{"compound": "C8H16LiNO", "space_group": "P-1", "method": "r²SCAN+rVV10", "formation energy [eV/atom]": -0.17}
{"compound": "K2In3GaBr6", "space_group": "C2/m", "method": "r²SCAN+rVV10", "formation energy [eV/atom]": -1.06}
{"compound": "Rb3ThF7", "space_group": "Cm", "method": "r2SCAN", "formation energy [eV/atom]": -3.67}
{"compound": "Ni3Sn", "space_group": "Pmmn", "measured": "Ni3Sn (LT, P63/mmc): formation enthalpy = -99.6 kJ/mol (298 K, nominal composition Ni0.74Sn0.26, tin solution calorimetry)", "method": "r2SCAN", "formation energy [eV/atom]": -0.12}
{"compound": "Tl3Br7Cl", "space_group": "Cm", "method": "r²SCAN+rVV10", "formation energy [eV/atom]": -0.59}
{"compound": "C7H4BrN", "space_group": "P21/c", "method": "r²SCAN+rVV10", "formation energy [eV/atom]": 0.11}
{"compound": "LiPrW2O8", "space_group": "P-1", "method": "r2SCAN", "formation energy [eV/atom]": -2.72}
{"compound": "K3LiCe2S6", "space_group": "C2/m", "method": "r²SCAN+rVV10", "formation energy [eV/atom]": -1.82}
{"compound": "Rb3Na(SeO3)2", "space_group": "P-3m1", "method": "r2SCAN", "formation energy [eV/atom]": -1.58}
{"compound": "C3H5N5", "space_group": "P21/c", "method": "r²SCAN+rVV10", "formation energy [eV/atom]": 0.08}
{"compound": "LaIr", "space_group": "Pnma", "method": "r2SCAN", "formation energy [eV/atom]": -0.72}
{"compound": "C4H16B5NO11", "space_group": "P1", "method": "r²SCAN+rVV10", "formation energy [eV/atom]": -1.26}
{"compound": "KAg2InF6", "space_group": "P21/c", "method": "r2SCAN", "formation energy [eV/atom]": -2.21}
{"compound": "Na2YReN4", "space_group": "I212121", "method": "r2SCAN", "formation energy [eV/atom]": -0.78}
{"compound": "Tl2Au4S3", "space_group": "Pmmn", "method": "r2SCAN", "formation energy [eV/atom]": -0.31}
{"compound": "FeCoPt", "space_group": "Imm2", "method": "r2SCAN", "formation energy [eV/atom]": -0.20}